## layered hexagonal AlN co-doped with 16.7 cat% Mg and 16.7 cat% Si, held flat, on a wurtzite-phase (0001) template at +2% epitaxial strain, single quasirandom Al32Mg8Si8N48 supercell
DFT (LDA) results
remark: not checked against measurements
a: 3.162 Å
c lattice parameter: 4.268 Å

## β-Si3N4(0001) with 6.0 NH2 and 6.0 NH per nm², etch step (*N)2(*NH)Si(CF3) + HF(g) + H2O(g) → (*N)2SiF(CF3) + *NH2 + H2O(g) (HF breaking the Si-N back bond (to *NH), with H2O as the proton's relay), 1.50 nm² cell
RPBE//r2SCAN+rVV10 results
remark: not checked against measurements; a proton is already shared or passed in the adsorbed state
total adsorption energy of the two co-adsorbed reactants (negative for exothermic adsorption): -0.73 eV

## BH3(a) → BH2(a) + H(a) on the Rh(111) surface with a preadsorbed fluorine density of 11.9 atoms/nm², slab cell with a surface area of 1.01 nm²
RPBE//rev-vdW-DF2 results
barrier height from the adsorbed reactant to the transition state: 0.36 eV
reverse activation barrier from the separately adsorbed products: 0.10 eV
coverage-induced shift of the transition-state energy from its clean-surface value, both relative to the gas phase: 2.27 eV

## scandium and vanadium co-doped tetragonal-phase HfO2 (P42/nmc), at 3.12% and 3.12% of cation sites, respectively, fully relaxed Hf30ScVO64 supercell, one special quasi-random structure
r2SCAN+rVV10 results
ECN of Sc: 6.5
average bond length of Sc: 2.159 Å
ECN of Hf: 6.5
average bond length of Hf: 2.130 Å
ECN of V: 4.0
average bond length of V: 1.740 Å

## indium gallium oxide (amorphous, 1 In per 5 Ga), O atom (bonded to 3 Ga; 3.02 Å from the defect) at an O vacancy (charge 0; the missing O was bonded to 3 Ga; nearest metals Ga at 1.5 Å, Ga at 1.8 Å, Ga at 2.4 Å, Ga at 2.9 Å and In at 3.6 Å)
DFT (r2SCAN) results
remark: not checked against measurements; a learned potential made the glass; with the core hole its sign may differ
ΔE_B(O 1s, initial state) with respect to the pristine-film O average: -0.38 eV
change in the atom's initial-state O 1s binding energy on introducing the defect: -0.14 eV

## a-InGaZnO (In:Ga:Zn = 3:1:1), O atom (bonded to 1 In and 3 Ga; 3.47 Å from the defect) at interstitial H (charge +1; as a hydroxyl; nearest metals Ga at 2.4 Å, In at 2.6 Å, In at 2.7 Å, Zn at 2.8 Å and In at 3.0 Å)
LAK on r2SCAN geometries results
remark: such values missed their lab check; a learned potential made the glass
¹⁷O QCC (C_Q): -2.74 MHz

## the reaction PtCl2(CO)2* → PtCl(CO)2* + Cl* on Si-terminated PtSi(011) (axes b < a < c) precovered with 17.7 Pt per nm², 1.58 nm² cell
harmonic transition-state theory on rev-vdW-DF2 results
remark: this method missed its lab check on clean surfaces' barriers; the surface itself rearranges; an adsorbed state may be short-lived; may be too fast, as any rise to the separated fragments isn't counted
lg(k_fwd/s⁻¹) at 200 °C: 10.3
lg(k_fwd/s⁻¹) at 300 °C: 10.7
lg(k_fwd/s⁻¹) at 400 °C: 10.9

## β-Ga2O3 (space group C2/m), Ir on Ga's site, on the Ga site with 6 O neighbours at a mean 2.00 Å, net spin 1 μB at charge +1 and 0 μB at charge 0
hybrid DFT (HSE06) results
generalized coordinate change ΔQ, charge states +1/0: 1.25 amu^½ Å
largest atomic displacement between the +1 and 0 charge states: 0.08 Å

## α-cristobalite SiO2(101) with 4.9 single silanols per nm², C atom (in C6H19AlHfN3O2; bonded to 3 H and N; one of 6 alike) of the adsorbed product of the step Al-O-H* + Hf(NMe2)4 → Al-O-Hf(NMe2)3* + HNMe2 (earlier: AlMe3 monomer binds at O-H and loses Me as CH4, then H2O replaces the grafted group's Me with OH, releasing CH4 (twice)), coverage 0.61 per nm²
PBEsol ΔSCF on r2SCAN+rVV10 geometries results
remark: not checked against measurements; the product may have lower forms
C 1s core-level shift (CLS) vs. C bonded to 3 H and N in gas-phase TDMAH, averaged over 8 such atoms: -0.06 eV

## amorphous In-Ga-Zn oxide (In:Ga:Zn = 2:3:1), O atom (bonded to 1 In, 1 Ga and 1 Zn; 3.05 Å from the defect) at an O vacancy holding one H (charge -1; as H on metal; the missing O was bonded to 1 In, 2 Ga and 1 Zn; nearest metals Ga at 1.6 Å, Ga at 1.8 Å, Zn at 2.5 Å, In at 2.8 Å and Ga at 3.3 Å)
DFT (r2SCAN) results
remark: not checked against measurements; a learned potential made the glass; metals trap two of the electrons, and in HSE06 such forms are almost never as stable as charge +1; without the cell's charged background, about 0.2 eV higher per unit of positive charge; with the core hole its sign may differ
ΔE_B(O 1s, initial state) with respect to the pristine-film O average: -0.32 eV
change in the atom's initial-state O 1s binding energy on introducing the defect: -0.26 eV

## a-TiO2, one triplet O2 molecule, at one cell's bottleneck, in a ring of 6 Ti and 6 O atoms, centred 1.53 Å from the nearest atom of the undisturbed glass, closest contact O to O 2.27 Å, at the transition state
r2SCAN+rVV10 results
remark: a learned potential made the glass; bonds of the glass change; the search can miss sites where the gas takes an electron or reacts; a lower path may be missing
guest harm. vib. freq. (highest, glass fixed): 1380 cm^-1
harmonic vibrational frequency of the guest's 2nd highest mode with the glass atoms frozen: 330 cm^-1
3rd highest harmonic eigenfrequency of the guest with the glass immobilised: 270 cm^-1
4th highest harmonic vibrational wavenumber of the guest in the rigid glass: 260 cm^-1
5th highest harmonic vibrational wavenumber of the guest in the rigid glass: 180 cm^-1

## MoOCl4 adsorbed on Si-terminated Mo3Si(110) precovered with 5.2 I per nm², 1.35 nm² cell
optB88-vdW//rev-vdW-DF2 results
remark: the same calculation in rev-vdW-DF2 missed its lab check on clean surfaces; it binds differently on the clean surface
weakening of adsorption relative to the clean surface (positive if weaker): 1.03 eV

## indium gallium oxide (amorphous, 1 In per 1 Ga), Ga atom (with a share of the trapped electrons; neighbours O at 1.85, 1.87 and 1.94 Å; nearest metal Ga at 2.45 Å; 1.4 Å from the defect) at an O vacancy (charge 0; the missing O was bonded to 3 Ga; nearest metals Ga at 1.4 Å, Ga at 1.9 Å, Ga at 2.3 Å, In at 3.4 Å and Ga at 3.7 Å)
r2SCAN ΔSCF results
remark: not checked against measurements; a learned potential made the glass
ΔBE(Ga 2p) relative to the Ga mean in the defect-free film: -0.79 eV

## α-GeSe (space group Pnma), Ag_i
DD-RSH-CAM results
remark: a lower state may be missing; less sure for a partly filled d or f shell; this method missed its lab check
(-/+) transition level above the valence band: 1.02 eV
(-/+) transition level below the conduction band: 0.29 eV

## Ru (space group P6_3/mmc), randomly placed Pd atoms on Ru sites, defect-to-lattice-site ratio 12.0:100
DFT-PBEsol results
RMS atomic displacement from lattice sites: 0.03 Å
max. principal strain vs. ideal crystal of equal volume, any cell, ±2 % points: 0.3 %

## reaction NiO(iPr-dad)* → Ni(iPr-dad)* + O* on Ni(111), iPr-dad: 1,4-diisopropyl-1,4-diazabutadiene
harmonic transition-state theory on RPBE//rev-vdW-DF2 results
remark: the saddle has no imaginary mode on a rigid slab
lg(k_fwd/s⁻¹) at 200 °C: 9.8
lg(k_fwd/s⁻¹) at 300 °C: 10.3
lg(k_fwd/s⁻¹) at 400 °C: 10.7
log10 of the site-normalized backward rate constant in s⁻¹ at unit coverages, 300 °C: 11.3

## cubic Sc2O3, Ca_Sc, site 8a, first shell 6 × O at 2.12 Å on average, μ_i = μ_i(elemental)
rev-vdW-DF2 with HSE06 band edges results
remark: not checked against measurements
formation energy with the Fermi level at midgap: 2.17 eV
most stable charge state with the Fermi level at midgap: -1 e

## elementary step AlH(CH3)2Cl* + * → AlH(CH3)2* + Cl* on NiAl(100) with Al termination
optB88-vdW//rev-vdW-DF2 results
remark: the same calculation in rev-vdW-DF2 missed its lab check; a bond is so stretched that an adsorbate may be little more than its pieces
barrier height from the adsorbed reactant to the transition state: 0.21 eV

## Si-O bond breaking by F⁻(aq) in SiO2 modeled as a SiF3-OSi(OH)3 cluster, 1 M etchant, 2 more waters treated explicitly, associative channel
DLPNO-CCSD(T)/CBS//B3LYP-D4 plus ωB97M-V/SMD solvation results
remark: this method missed its lab check; in ωB97M-V/SMD it lies below a neighboring minimum, so is no barrier from that side
G_rel of the 4th TS (Si–O bond-breaking step, 25 °C, separated reactants as reference): -15.7 kJ/mol

## gaseous AlH2(hmds), name: (bis(trimethylsilyl)amido)dihydridoaluminium
binary-encounter-Bethe (BEB) theory on G0W0 levels//ωB97X-D3(BJ) results
remark: this method missed its lab check
total electron-impact ionization cross section at the peak: 32.1 Å²

## Si2H6 adsorbed on Si-terminated IrSi(011) (axes b < a < c) precovered with 8.9 Cl per nm², 1.57 nm² cell
rev-vdW-DF2 results
remark: this method missed its lab check on clean surfaces
adsorption energy (negative values indicate binding): -0.31 eV

## indium zinc oxide (amorphous, 1 In per 1 Zn), O atom (bonded to 3 In and 1 Zn; 3.50 Å from the defect) at an O vacancy holding one H (charge +1; as H on metal; the missing O was bonded to 3 In and 1 Zn; nearest metals Zn at 1.8 Å, In at 2.2 Å, In at 2.3 Å, In at 2.8 Å and In at 2.9 Å)
DFT (r2SCAN) results
remark: such values missed their lab check; a learned potential made the glass
¹⁷O QCC (C_Q): 3.23 MHz
asymmetry parameter η of the electric field gradient tensor: 0.74

## rebonded SB steps on clean Si(001)-(2×1), reaction SnH4(g) → SnH3* + H* (dissociative adsorption) at the two atoms of the upper terrace's last dimer (bare Si and bare Si), in-plane supercell area 4.73 nm²
rev-vdW-DF2//r2SCAN+rVV10 results
remark: not checked against measurements; a structure isn't fully relaxed; the steps were kept buckled, though a level form with spins is lower in some methods; the surface has already gained unpaired spins
E_ads of the unreacted molecule (negative = bound): -0.45 eV

## CH3CH(CH3)OH* → CH3CH(CH2)OH* + H* on Mo(110) already carrying 3.6 × 10¹⁴ PF3/cm², slab cell with a surface area of 1.12 nm²
harmonic transition-state theory on RPBE//rev-vdW-DF2 results
remark: any barrier to entering the layer is left out; may be too fast, as any rise to the separated fragments isn't counted
log10(reaction probability per collision from the gas) at 300 °C, site blocking by the layer ignored: -11.0